Simulation summary

BaPbAl4Se4Te4 in C222 was studied in GGA-PBEsol, where its strong-absorption edge at α = 10 × 10⁴ cm⁻¹ equals 2.440 eV, its R at 589 nm equals 32.85 %, its refractive index at 589 nm equals 3.685, its k at 589 nm equals 0.056, its refractive index at 193 nm equals 1.485 and its k at 193 nm equals 2.139. Within PET-OMat-S (machine-learned potential), Sc4C3P in R-3m is found to have a G_VRH of 59.35 GPa, an E_Hill of 153.6 GPa, a C11 of 198.3 GPa, a C12 of 83.29 GPa, a C13 of 92.56 GPa and a C33 of 184.1 GPa. rhombohedral Tl3SO3F3 in R3 was studied in r²SCAN, where its electron band mass equals 2.40 m0. Pb4Cd2Se5Te in P-3m1 was studied in GGA-PBEsol (remark: doubtful: the gap is so narrow that the bands may be inverted), where its direction-averaged hole mass mh (harmonic mean) equals 0.175 m0.